DFT results

DFT-r2SCAN run on cubic Li₄Mg₁₂ZrAl₁₂ (I4̄3m, #217) finished: heat of formation = -0.11 eV/atom
DFT-r2SCAN run on monoclinic KIOF₄ (P2₁/m, #11) finished: heat of formation = -1.88 eV/atom
DFT-r2SCAN run on SrAu3Ga2 (P6/mmm) finished: heat of formation = -0.49 eV/atom
DFT-r2SCAN run on hexagonal Mn₂SiB₂ (P6₃/mmc, #194) finished: heat of formation = -0.20 eV/atom
r²SCAN+U run on Fe3OsO8 (Cmmm) finished: heat of formation = -1.45 eV/atom
r²SCAN+rVV10 run on orthorhombic CsLiHfO₃ (Cmcm, #63) finished: heat of formation = -2.80 eV/atom
r²SCAN+rVV10 run on orthorhombic SnVF₈ (Cmmm, #65) finished: heat of formation = -2.90 eV/atom
DFT-PBE run on monoclinic PbAuI₇ (C2/c, #15) finished: heat of formation = -0.25 eV/atom
DFT-r2SCAN run on cubic Th₃Ni₃Sb₄ (I4̄3d, #220) finished: heat of formation = -1.00 eV/atom
r²SCAN+U run on tetragonal Ni₆U₂O₁₁ (P4/mmm, #123) finished: heat of formation = -2.06 eV/atom
DFT-r2SCAN run on monoclinic LiTaSiO₅ (C2/c, #15) finished: heat of formation = -2.98 eV/atom
DFT-PBE run on tetragonal BaGaCl₅ (P4/nbm, #125) finished: heat of formation = -1.76 eV/atom
DFT-r2SCAN run on NaLaTa2O7 (I-4m2) finished: heat of formation = -3.18 eV/atom
DFT-r2SCAN run on Mn3Ru3Si2P (P-62m) finished: heat of formation = -0.58 eV/atom
r²SCAN+rVV10 run on trigonal Pb₃Zn₃WO₆(PO₄)₂ (P321, #150) finished: heat of formation = -2.05 eV/atom
r²SCAN+rVV10 run on monoclinic YAuCl₆ (C2, #5) finished: heat of formation = -1.50 eV/atom
r²SCAN+rVV10 run on monoclinic Cu(NH₃)₂Br (C2/c, #15) finished: heat of formation = -0.44 eV/atom
HSEsol run on rhombohedral Fr₂NaSbCl₆ (R3̄m, #166) finished: heat of formation = -1.63 eV/atom
DFT-r2SCAN run on FeCoAl2 (Fm-3m), no spin finished: heat of formation = -0.33 eV/atom
DFT-r2SCAN run on cubic FeOsSi₂ (Fm3̄m, #225) finished: heat of formation = -0.26 eV/atom
DFT-r2SCAN run on hexagonal Ru₃B₂ (P6₃/mmc, #194) finished: heat of formation = -0.06 eV/atom
r²SCAN+rVV10 run on ilmenite-type MnTiO₃ finished: heat of formation = -2.88 eV/atom; vs observed: formation enthalpy -1355.6 kJ/mol (298 K)
DFT-r2SCAN run on maleevite (BaSi₂B₂O₈) finished: heat of formation = -3.00 eV/atom
DFT-r2SCAN run on hexagonal RhPdAs (P6̄2m, #189) finished: heat of formation = -0.48 eV/atom